At the DFT (r2SCAN) level, tetragonal Ge₇Rh₅ (space group I4mm, No. 107) shows a R(450 nm) of 48 %, a R(550 nm) of 53 %, a R(633 nm) of 52 % and a R(650 nm) of 52 %. According to DFT (r2SCAN), tetragonal Al₄CuGa (space group I4₁/amd, No. 141) has a R(450 nm) of 76 %, a R(550 nm) of 65 %, a R(633 nm) of 52 % and a R(650 nm) of 50 %. At the DFT (r2SCAN) level, tetragonal B₂Ir₅Mg₃ (space group P4/mbm, No. 127) shows a R(450 nm) of 45 %, a R(550 nm) of 40 %, a R(633 nm) of 52 % and a R(650 nm) of 53 %. At the r²SCAN+rVV10 level, La4Se3 (space group R-3m) shows a R(450 nm) of 28 %, a R(550 nm) of 25 %, a R(633 nm) of 40 % and a R(650 nm) of 42 %. According to DFT (r2SCAN), tetragonal Mn₂Ta₃W (space group P4/mmm, No. 123) has a R(450 nm) of 57 %, a R(550 nm) of 57 %, a R(633 nm) of 57 % and a R(650 nm) of 57 %. According to DFT (r2SCAN), SrPt2GaSi (space group P4/nmm) has a R(450 nm) of 50 %, a R(550 nm) of 68 %, a R(633 nm) of 67 % and a R(650 nm) of 67 %. At the r²SCAN+rVV10 level, orthorhombic GaLa₂P (space group Cmcm, No. 63) shows a R(450 nm) of 38 %, a R(550 nm) of 40 %, a R(633 nm) of 37 % and a R(650 nm) of 37 %. According to DFT (r2SCAN), cubic Ag₁₆Ca₆N (space group Im-3m, No. 229) has a R(450 nm) of 62 %, a R(550 nm) of 72 %, a R(633 nm) of 76 % and a R(650 nm) of 76 %. According to DFT (r2SCAN), cubic Ga₆InY₁₂ (space group Im-3, No. 204) has a R(450 nm) of 56 %, a R(550 nm) of 56 %, a R(633 nm) of 57 % and a R(650 nm) of 56 %. According to DFT (r2SCAN), cubic FeMnNbTa (space group F-43m, No. 216) has a R(450 nm) of 58 %, a R(550 nm) of 61 %, a R(633 nm) of 59 % and a R(650 nm) of 59 %. At the DFT (r2SCAN) level, rhombohedral Al₉CaSr₂ (space group R-3m, No. 166) shows a R(450 nm) of 65 %, a R(550 nm) of 65 %, a R(633 nm) of 66 % and a R(650 nm) of 66 %. At the DFT (r2SCAN) level, rhombohedral Au₄CaCuGa₂ (space group R-3m, No. 166) shows a R(450 nm) of 60 %, a R(550 nm) of 70 %, a R(633 nm) of 77 % and a R(650 nm) of 77 %. At the DFT (r2SCAN) level, tetragonal GaZn₅ (space group P4/mmm, No. 123) shows a R(450 nm) of 83 %, a R(550 nm) of 85 %, a R(633 nm) of 87 % and a R(650 nm) of 88 %. At the DFT (r2SCAN) level, orthorhombic La₂PdPtSn₄ (space group Amm2, No. 38) shows a R(450 nm) of 48 %, a R(550 nm) of 47 %, a R(633 nm) of 50 % and a R(650 nm) of 50 %. According to DFT (r2SCAN), tetragonal BIr₂SrZn₂ (space group P4/mmm, No. 123) has a R(450 nm) of 42 %, a R(550 nm) of 35 %, a R(633 nm) of 45 % and a R(650 nm) of 46 %. At the DFT (r2SCAN) level, Y2Zn4GaAl3 (space group P-4m2) shows a R(450 nm) of 55 %, a R(550 nm) of 58 %, a R(633 nm) of 56 % and a R(650 nm) of 56 %. According to DFT (r2SCAN), orthorhombic AgLa₂Mg₄Ni (space group Amm2, No. 38) has a R(450 nm) of 60 %, a R(550 nm) of 65 %, a R(633 nm) of 66 % and a R(650 nm) of 65 %. According to DFT (r2SCAN), orthorhombic RhSn₂Sr (space group Cmcm, No. 63) has a R(450 nm) of 40 %, a R(550 nm) of 39 %, a R(633 nm) of 41 % and a R(650 nm) of 42 %. At the DFT (r2SCAN) level, tetragonal As₄BaPd₈ (space group I4/m, No. 87) shows a R(450 nm) of 40 %, a R(550 nm) of 54 %, a R(633 nm) of 59 % and a R(650 nm) of 60 %. At the DFT (r2SCAN) level, tetragonal As₂CeCo₂ (space group I4/mmm, No. 139) shows a R(450 nm) of 42 %, a R(550 nm) of 50 %, a R(633 nm) of 52 % and a R(650 nm) of 53 %. At the DFT (r2SCAN) level, orthorhombic CaInSn₄ (space group Cmmm, No. 65) shows a R(450 nm) of 75 %, a R(550 nm) of 77 %, a R(633 nm) of 77 % and a R(650 nm) of 78 %. According to DFT (r2SCAN), orthorhombic Ga₃Nb₁₀Sn₃ (space group Fmm2, No. 42) has a R(450 nm) of 51 %, a R(550 nm) of 53 %, a R(633 nm) of 54 % and a R(650 nm) of 54 %. At the DFT (r2SCAN) level, cubic Co₆InZr₁₂ (space group Im-3, No. 204) shows a R(450 nm) of 57 %, a R(550 nm) of 53 %, a R(633 nm) of 54 % and a R(650 nm) of 54 %. According to DFT (r2SCAN), monoclinic AgPdY₂ (space group P2₁/m, No. 11) has a R(450 nm) of 43 %, a R(550 nm) of 53 %, a R(633 nm) of 55 % and a R(650 nm) of 56 %.